Calculated properties

| Formula | Symmetry | Method | r2SCAN Fermi-surface spread of the superconducting gap Δ_k, including any spin-orbit correction [%] | Defect-free London length λ_L calculated with r2SCAN, including the spin-orbit correction if any [nm] | r2SCAN superconducting coherence length in the clean limit, including any spin-orbit correction [nm] | r2SCAN λ⟨ω²⟩ with spin-orbit correction where applied [meV²] | α²F-weighted log-average phonon energy from r2SCAN, including any correction for SOC [meV] |
|---|---|---|---|---|---|---|---|
| Y2Zr2N3 | No. 12 | r²SCAN | 177 | 85 | 897 | 503 | 29.1 |